We ran GGA-PBE on the (010) facet of fergusonite lutetium orthotantalate (C2/c, No. 15) (16.3 Å slab) and found that its surface energy is 1.32 J/m².

We ran HSE06@PBE on an atomically thin sheet of monoclinic tin platinum sulfide SnPt2S6 (C2/m, No. 12) (2-layer slab) and found that its ionization energy is 6.67 eV.

When the (110) facet of tetragonal TiNbCN (P4/mmm, No. 123) (4.4 Å slab) is calculated with GGA-PBE, the density of states within about 0.2 eV of the Fermi level is 0.430 states/eV per atom.

We ran HSE06@PBE on a sheet of In3GaTeSe3 (Cm) (2 layers) and found that its calculated smallest direct gap is 1.674 eV.

We ran r²SCAN on the (0001) facet of trigonal MnCo2 intermetallic (P-3m1, No. 164) (17.8 Å slab) (remark: doubtful) and found that its work function is 4.79 eV.

When the (11-20) facet of trigonal SnGe2SeTe2 (P3m1, No. 156) (6.2 Å slab) is calculated with HSE, the calculated smallest direct gap is 0.836 eV.

When a neutral S vacancy (site 3 of 4) in Nb3SnS8 (Imm2) (24-atom cell) is calculated with GGA-PBE, the density of states within about 0.4 eV of the Fermi level is 0.413 states/eV per atom.

When a neutral Zr-on-Ge antisite in HfZrGeTiO8 (I-4) (60-atom cell) is calculated with HSE, the calculated widest gap near the Fermi level is 4.944 eV and the calculated gap between filled and empty levels is 4.944 eV.

We ran GGA-PBE on the (11-20) facet of trigonal Au2Ge2Te5 (P-3m1, No. 164) (6.3 Å slab) and found that its surface energy is 0.28 J/m².

When the (010) surface of SnS (Pnma) (6.0 Å film) is calculated with GGA-PBE, the electron affinity is 4.06 eV. Experimentally, SnS (Pnma) has an electron affinity of 3.65 eV (single crystal, 300 K, XPS and IPES).

We ran HSE06@PBE on the (001) facet of monoclinic GeSiO4 (C2, No. 5) (6.3 Å slab) and found that its calculated band gap is 4.96 eV.

We ran PBE+D3(BJ) on monoclinic tantalum molybdenum sulfide TaMoS4 (Pm, No. 6) and found that its density of states within about 0.2 eV of the Fermi level is 0.443 states/eV per atom.

We ran r2SCAN+rVV10 on rhombohedral GeBi2Te4 (R3m, No. 160) and found that its calculated band gap is 0.39 eV. Experiment gives GeBi2Te4 (trigonal, R-3m) a band gap of 0.19 eV.

We ran GGA-PBEsol on the (11-20) facet of trigonal tantalum niobium nitride TaNbN (P3m1, No. 156) (7.7 Å slab) and found that its density of states within about 0.2 eV of the Fermi level is 0.618 states/eV per atom.

When triclinic ZnCdSn2As2P2 (P1, No. 1) is calculated with r²SCAN, the volume is 25.4 Å³ per atom.

When trigonal In2Ga2SSe3 (P3m1, No. 156) is calculated with SevenNet-l3i5+D3(BJ) (machine-learned potential), the formation energy is -0.51 eV per atom.

When mercury incorporated on the lithium sublattice (site 2 of 2) in rhombohedral Li2ZrTeO6 (R3, No. 146) (1 out of 8) is calculated with WC (remark: doubtful: it includes the strain energy of another functional's geometry), the substitution energy is 5.10 eV.

When delta′-niobium mononitride is calculated with GGA-PBE (remark: doubtful: it includes the strain energy of another functional's geometry), the formation energy is -1.32 eV per atom. Measurements on NbN (phase not stated) find a formation enthalpy of -59 kcal/mol (298 K).

We ran PW91 on a (10-10)-cut slab of AuCdSn2 intermetallic (slab thickness of about 12 Å, surface indexed in the ordered cell) and found that its work function is 4.13 eV.

When the (11-20) facet of rhombohedral zirconium rhodium bismuth antimonide Zr2Rh2BiSb (R3m, No. 160) (6.8 Å slab) is calculated with revPBE, the work function is 3.80 eV.

We ran GGA-PBE on a (110)-cut slab of AlRu intermetallic (approx. thickness 8 Å, Ga instead of the outermost Al) and found that its density of states within about 0.2 eV of the Fermi level is 0.928 states/eV per atom.

We ran GGA-PBE on the (100) facet of orthorhombic scandium orthotantalate (Cmmm, No. 65) (10.0 Å slab) and found that its electron affinity is 6.06 eV.

When a neutral lead-site vacancy (site 4 of 5) in triclinic Pb5SnS4Se2 (P1, No. 1) (36-atom cell, μ_i = μ_i(pure element)) is calculated with GGA-PBEsol (remark: doubtful), the formation energy is 1.61 eV.

We ran MACE-MPA-0 (machine-learned potential) on monoclinic cobalt palladium silicide CoPdSi2 (P2_1, No. 4) and found that its formation energy is -0.45 eV per atom.

When rhombohedral indium aluminum gallium oxide In2AlGaO6 (R3, No. 146) is calculated with MACE-MPA-0 (machine-learned potential), the formation energy is -2.11 eV per atom.

When rhombohedral cobalt bismuth tin oxide CoBi2SnO6 (R3, No. 146) is calculated with revTPSS, the largest spin moment on one atom is 2.557 μB.

When monoclinic SnGeSi6O16 (C2/m, No. 12) is calculated with SevenNet-l3i5 (machine-learned potential), the shear modulus (Hill average) is 160.3 GPa, the Young's modulus (Hill average) is 398.7 GPa, the highest zone-centre vibration of the computed cell is 890.1 cm⁻¹ and the energy of mixing from GeSi3O8 and SnSi3O8 in the C2/m structure is 12.71 meV/atom.

We ran revPBE on rhombohedral cesium barium bromide Cs4BaBr6 (R-3c, No. 167) and found that its calculated band gap is 4.54 eV.

We ran r²SCAN on a neutral In vacancy (site 2 of 2) in In2AlN3 (P3m1) (24-atom cell) and found that its net spin moment of the cell is 2.999 μB.

We ran PET-OMat-S+D3(BJ) (machine-learned potential) on a neutral lanthanum-site vacancy in orthorhombic lanthanum yttrium nitride LaY3N4 (Cmmm, No. 65) (32-atom cell, μ_i = μ_i(pure element)) and found that its formation energy is 7.51 eV.

We ran GGA-PBEsol on chalcopyrite CuGaSe2 (I-42d) (under +1.2% of biaxial strain in the (001) plane) and found that its lattice constant a is 5.657 Å and its lattice constant c is 10.95 Å. As measured, unstrained CuGaSe2 (I-42d) has a = 5.61 Å (298 K).

We ran vdW-DF-cx on an atomically thin sheet of cadmium lead bromide CdPb2Br6 and found that its electron affinity is 3.54 eV.